PdNiCuIn2 (P3m1, trigonal) by GGA-PBEsol (remark: without LO-TO splitting) -> top zone-centre optical mode 246 cm^-1
TaMoN2 (P-3m1, trigonal) by MACE-MPA-0 (machine-learned potential) (remark: without LO-TO splitting) -> top zone-centre optical mode 533 cm^-1
Ca3Ir2Ge4 (C2/m) by SevenNet-l3i5 (machine-learned potential) (remark: without LO-TO splitting) -> top zone-centre optical mode 238 cm^-1
MgZr4Cu (P4/mmm, tetragonal) by GGA-PBEsol (remark: without LO-TO splitting) -> top zone-centre optical mode 226 cm^-1